First-principles data

| Compound | System | Method | Remark | log10(rate/s⁻¹) of the lowest-barrier F hop to a new site, q = -1, T = 100 °C | log10(rate/s⁻¹) of the lowest-barrier F hop to a new site, q = -1, T = 250 °C | log10(rate/s⁻¹) of the lowest-barrier F hop to a new site, q = -1, T = 400 °C |
|---|---|---|---|---|---|---|
| interstitial F in amorphous In-Ga-Zn oxide (In:Ga:Zn = 2:2:1) | mean over sites | DD-PBE0 + transition-state theory with r2SCAN prefactors | a learned potential made the glass; not checked against measurements; a lower hop is often missed; one hop doesn't show how mobile it is | 1.0 | 4.3 | 6.2 |